Calculations on tetragonal HfBa2O4 [I4/mmm] (face: (1 0 0)) with r2SCAN, with faces that a learned potential relaxed and DFT didn't yield a nanoparticle formation energy ΔEf at a size of 5 nm, using slab models relaxed only with a machine-learned interatomic potential of -3.278 eV per atom. Calculations on tetragonal Pt5Rh4 [I4/mmm] with r²SCAN yield an elongation ratio of the Wulff shape of 1.01, a flatness of the crystal's equilibrium form of 1, a surface energy weighted by Wulff facet area fractions of 1.98 J/m^2, a formation energy E_f of 5 nm NPs of 0.210 eV per atom and a sphericity of the Wulff shape of 0.93. Calculations on orthorhombic TlFe2Sc6 [Immm] with r²SCAN yield a calculated density of 5.14 g/cm³, a decomposition energy (negative if stable) of 45 meV atom⁻¹, an energy of cohesion of 4.09 eV per atom and a DOS at the Fermi level of 0.70 per eV per atom. With the study of a defect (r2SCAN+rVV10, along one configuration coordinate), we obtain for Cr_Sn in tetragonal Sn2ZnMgAs4 [I-4] a defect emission linewidth (FWHM) at T = 300 K of 0.22 eV and a defect Huang-Rhys factor S of 8.4.